First-principles data

At the r²SCAN+rVV10 level, the band of the Si-N stretch of NH2 bonded to Si (2 modes per cell) at the reacting site after the step N-H* + HfCp(NMe2)3 → N-Hf(C5H5)(NMe2)2* + HNMe2 on β-Si3N4(0001) with 6.0 NH2 and 6.0 NH per nm² (1.5 nm² cell) (remark: such values missed their lab check in r2SCAN+rVV10; the product may have lower forms) shows a lowest harmonic normal-mode frequency within the band of 846 1/cm and a harmonic vibrational frequency of the band's highest mode of 855 1/cm.

According to r²SCAN+rVV10, the band of the Si-O stretch of OH bonded to Si (mixed with the bend of OH bonded to Si; motion of the slab's own bonds; 10 modes per cell) at the reacting site before the step O-H* + RuCpEt(CO)2 → O-Ru(C5H5)(CO)2* + C2H6 on (101) surface of α-cristobalite SiO$_2$ with 4.9 Q³ silanols/nm² (1.6 nm² cell) (remark: such values missed their lab check in r2SCAN+rVV10) has a lowest harmonic normal-mode frequency within the band of 888 1/cm, a harmonic vibrational frequency of the band's highest mode of 957 1/cm, a band position in the harmonic approximation with the electric vector perpendicular to the surface of 935 1/cm and a harmonic wavenumber for an electric field parallel to the surface of 912 1/cm.

According to r²SCAN+rVV10, the band of the bend of CH bonded to two C and Cu (the 7th highest in wavenumber of 8 such; 2 modes per cell) at the reacting site after the step RuCp2 → Ru(C5H5)* + C5H5* on clean Cu(111) (0.9 nm² cell) (remark: such values missed their lab check in r2SCAN+rVV10; the product may have lower forms) has a lowest harmonic normal-mode frequency within the band of 733 1/cm and a harmonic vibrational frequency of the band's highest mode of 742 1/cm.

According to r²SCAN+rVV10, the band of the symmetric C-H stretch of CH3 bonded to N (6 modes per cell) at the reacting site after the step Ti(NMe2)4 → Ti(NMe2)3* + NMe2* on p(2×2)-O on Ru(0001) at a quarter monolayer in hcp hollows (1.0 nm² cell) (remark: such values missed their lab check in r2SCAN+rVV10; the product may have lower forms) has a lowest harmonic normal-mode frequency within the band of 2913 1/cm and a harmonic vibrational frequency of the band's highest mode of 2946 1/cm.

At the r²SCAN+rVV10 level, the band of the C-H stretch of CH bonded to two C and Ru (5 modes per cell) at the reacting site after the step O-H* + RuCp2 → O-Ru(C5H5)* + CpH on hydroxylated alpha-Al$_2$O$_3$ (0001) carrying 15.3 × 10¹⁴ bridging OH/cm² (1.4 nm² cell) (remark: such values missed their lab check in r2SCAN+rVV10; the product may have lower forms) shows a lowest harmonic normal-mode frequency within the band of 3168 1/cm and a harmonic vibrational frequency of the band's highest mode of 3209 1/cm.

According to r²SCAN+rVV10, the band of the Si-H stretch of SiH bonded to three Si (2 modes per cell) at the reacting site after the step PH3(g) → PH2* + H* (at two bonded surface atoms (bare Ge and bare Ge)) on otherwise hydrogen-covered silicon (110) face (1.3 nm² cell) (remark: the product may have lower forms) has a lowest harmonic normal-mode frequency within the band of 2162 1/cm and a harmonic vibrational frequency of the band's highest mode of 2168 1/cm.

At the r²SCAN+rVV10 level, the band of the O-H stretch of OH bonded to two Hf (2 modes per cell) at the reacting site after the step O-H* + O-HfCl3* → (O)2HfCl2* + HCl (earlier: HfCl4 binds at O-H and loses Cl as HCl) on a-HfO$_2$ (6.7 OH/nm²) (1.2 nm² cell) (remark: such values missed their lab check in r2SCAN+rVV10; one small patch, and a learned potential made the glass; the product may have lower forms) shows a lowest harmonic normal-mode frequency within the band of 3774 1/cm and a harmonic vibrational frequency of the band's highest mode of 3793 1/cm.

At the r²SCAN+rVV10 level, the band of the C-H stretch of CH bonded to two C and Ru (5 modes per cell) at the reacting site after the step RuCp2 → Ru(C5H5)* + C5H5* on clean Rh(111) (1.0 nm² cell) (remark: such values missed their lab check in r2SCAN+rVV10; the product may have lower forms) shows a lowest harmonic normal-mode frequency within the band of 3211 1/cm and a harmonic vibrational frequency of the band's highest mode of 3239 1/cm.

According to r²SCAN+rVV10, the band of the symmetric N-C stretch of CH3 bonded to N (3 modes per cell) at the reacting site after the step O-H* + Hf(NMe2)4 → O-Hf(NMe2)3* + HNMe2 on hydroxylated MgO(111) at a bridging-OH coverage of 13.1 per nm² (0.9 nm² cell) (remark: such values missed their lab check in r2SCAN+rVV10; the product may have lower forms) has a lowest harmonic normal-mode frequency within the band of 954 1/cm, a harmonic vibrational frequency of the band's highest mode of 986 1/cm, a band position in the harmonic approximation with the electric vector perpendicular to the surface of 978 1/cm and a harmonic wavenumber for an electric field parallel to the surface of 961 1/cm.

At the r²SCAN+rVV10 level, the band of the rock of SiH3 bonded to O (mixed with the skeletal bend at SiH3 bonded to O; 2 modes per cell) at the reacting site after the step O-H* + SiH3(NiPr2) → O-SiH3* + HNiPr2 on a-InGaZnO$_4$ (6.9 OH/nm²) (1.2 nm² cell) (remark: such values missed their lab check in r2SCAN+rVV10; one small patch, and a learned potential made the glass; the product may have lower forms) shows a lowest harmonic normal-mode frequency within the band of 719 1/cm, a harmonic vibrational frequency of the band's highest mode of 742 1/cm, a band position in the harmonic approximation with the electric vector perpendicular to the surface of 736 1/cm and a harmonic wavenumber for an electric field parallel to the surface of 728 1/cm.

According to r²SCAN+rVV10, the band of the rock of CH3 bonded to N (the 2nd highest in wavenumber of 3 such; 4 modes per cell) at the reacting site after the step Hf(NMe2)4 → Hf(NMe2)3* + NMe2* on clean germanium (100) surface with p(2×2) dimer buckling (1.3 nm² cell) (remark: the product may have lower forms) has a lowest harmonic normal-mode frequency within the band of 1138 1/cm, a harmonic vibrational frequency of the band's highest mode of 1166 1/cm, a band position in the harmonic approximation with the electric vector perpendicular to the surface of 1143 1/cm and a harmonic wavenumber for an electric field parallel to the surface of 1150 1/cm.

At the r²SCAN+rVV10 level, the band of the rock of CH3 bonded to Ir (2 modes per cell) at the reacting site after the step SiMe3* → SiMe2* + Me* (earlier: SiMe3(NMe2) dissociates at its bond to NMe2) on clean Ir(111) (1.0 nm² cell) (remark: such values missed their lab check in r2SCAN+rVV10; the product may have lower forms) shows a lowest harmonic normal-mode frequency within the band of 760 1/cm and a harmonic vibrational frequency of the band's highest mode of 773 1/cm.